Computed values

crystal & symmetry & case & theory & remark & result \\
\hline
diamond (C) & - & defect pair of a N substitutional and an Al substitutional, charge -1, spin 1/2, about Cs symmetry, nucleus: C with 4 C at 1.53 to 1.54 Å, 3.73 Å from the atom with the most spin, mean of 2 alike & DD-PBE0 on HSE06 geometries & - & isotropic ¹³C hyperfine coupling constant 14.3 MHz; dipolar part of the ¹³C hyperfine interaction, (A∥ − A$_{iso}$)/2 1.14 MHz; net unpaired spin inside the atomic Voronoi polyhedron 0.010 electrons \\
monoclinic YAl$_3$N$_4$ & Cm, no. 8 & Au dopant on an Al site, ordered alloy, Wyckoff position 2a, coordinated by 4 N at an average distance of 1.96 Å & HSE06 & - & zero-phonon transition energy for electron capture by the q = -1 defect 2.15 eV; relaxation energy for electron capture in charge state -1 0.70 eV; average vibrational quantum for electron capture by a centre of charge -1 56 meV; classical NMP barrier (e⁻ capture, initial charge state -1) 0.74 eV; emission maximum assuming radiative electron capture by a center of charge -1 1.44 eV; photoluminescence linewidth at room temperature for recombination of a conduction-band electron with the defect in charge state -1 0.52 eV \\
GaN & - & Ir dopant on a Ga site, charge 0, spin 1, about Cs symmetry, nucleus: N with 3 Ga at 1.91 to 1.96 Å and 1 Ir at 2.04 Å, 2.04 Å from the atom with the most spin, mean of 2 alike & PBEsol on HSE06 geometries & - & isotropic ¹⁴N hfcc 6.49 MHz; axial part b of the ¹⁴N hyperfine interaction (A∥ = a$_{iso}$ + 2b) 2.31 MHz; ¹⁴N NQCC 0.76 MHz; net unpaired spin inside the atomic Voronoi polyhedron 0.161 electrons \\
4H polytype SiC(11-20), adsorbed F coverage 7.5 nm⁻² on the initially clean surface & - & removal of one surface atom as CF4(g), 1.07 nm² supercell & rev-vdW-DF2//r2SCAN+rVV10 & not checked against measurements; an upper bound & removal energy at the easiest site found, with any ligands taken from the surface 8.26 eV \\